[r²SCAN, from the optical spectrum] RuBa4Si [No. 129], wavelength: 633, thickness: 10: Drude plasma frequency = 1.06 eV
[r2SCAN meta-GGA] NiMnSi4 [No. 123]: E_form = -0.22 eV per atom
[r2SCAN meta-GGA] CuNiDySi2 [No. 129]: E_form = -0.77 eV per atom
[Meep, on r²SCAN+rVV10 with the gap of HSE06] Sb3O6B [No. 4]: polarization extinction ratio (PER) of the wire grid at 193 nm = 32.6 dB, wire grid polarizer transmission (193 nm) = 28 %
[r2SCAN meta-GGA] Sn23O44 [No. 12], (100)-oriented surface: ionization potential = 5.50 eV
[r2SCAN meta-GGA] Cd3PbNaKO6 [No. 151]: E_form = -1.32 eV per atom
[r2SCAN meta-GGA] Mn3Ge [No. 63]: E_form = -0.12 eV per atom
[r²SCAN+rVV10] Au2Ta [No. 191]: volume = 16.9 Å³ per atom
[r²SCAN+rVV10] K2Te3 [No. 62]: elastic shear modulus = 10 GPa, E-modulus = 25 GPa
[r2SCAN meta-GGA] Mo2Zr2Hf4ON [No. 139]: E_form = -1.01 eV per atom
[r2SCAN meta-GGA] BeSnP2O8 [No. 5]: elastic shear modulus = 62 GPa, E-modulus = 150 GPa
[r²SCAN+rVV10] Cd11Ge2Te11 [No. 25]: elastic shear modulus = 14 GPa, E-modulus = 39 GPa